| Crystal | System | Theory | Remark | Shift of the mean ΔBE (O 1s − In 3d) from its value in crystalline In2O3 [eV] | Shift in the mean binding-energy separation (O 1s minus Ga 2p) with respect to crystalline β-Ga2O3 [eV] | Shift of the mean ΔBE (O 1s − Zn 2p) from its value in crystalline ZnO [eV] |
|---|---|---|---|---|---|---|
| reduced-density amorphous InGaZnO4 (ρ = 5.53 g cm⁻³) | pristine structure from quench run 2 | r²SCAN ΔSCF | such values missed their lab check; a learned potential made the glass | 0.26 | -0.20 | -0.32 |